{"formula": "CrTi4", "sg": "I4/m, no. 87", "xc": "r²SCAN", "volume per atom [Å³/atom]": 16.0}
{"formula": "ordered Cd0.25Hg0.5Zn0.25Te", "sg": "Pmm2, no. 25", "xc": "MACE-MPA-0 (machine-learned potential)", "volume per atom [Å³/atom]": 35.0}
{"formula": "Ti5Ir3", "sg": "P4/mmm", "xc": "SCAN+rVV10", "volume per atom [Å³/atom]": 14.8}
{"formula": "Sn2Ru2LaY", "sg": "P4mm, no. 99", "xc": "r²SCAN", "ρ0 × λ (∥ c) [10⁻¹⁶ Ω m²]": 32.26}
{"formula": "ScCsSeTe", "sg": "R3m, no. 160", "xc": "PBEsol", "formation energy from the elements [eV/atom]": -1.39}
{"formula": "OsTaLiSi", "sg": "F-43m, no. 216", "xc": "PBE0", "calculated Eg [eV]": 1.77}
{"formula": "galena (lead(II) sulfide)", "case": "-1% biaxial strain parallel to (111)", "xc": "LDA", "frequency of the lowest Γ-point optical mode (negative values denote imaginary frequencies) [cm^-1]": 79.47}
{"formula": "In5GaN4As2", "sg": "P1", "xc": "PET-OMat-S (machine-learned potential)", "volume per atom [Å³/atom]": 18.8}